At the an independent-particle absorption spectrum (r2SCAN+rVV10, shifted to HSE06's gap) level, GaAl7Te12 (space group #6) shows a calculated energy of the absorption threshold above the fundamental gap of 0.32 eV, a birefringence at 589 nm of 0.124 and a 589 nm refractive index of 3.01.
According to an independent-particle absorption spectrum (r2SCAN, shifted to HSE06's gap), CdI2-type SiS2 (gap: HSE06, wavelength: 589, thickness: 500) has a calculated energy of the absorption threshold above the fundamental gap of 0.96 eV, a 589 nm refractive index of 2.74 and a birefringence at 589 nm of 0.249.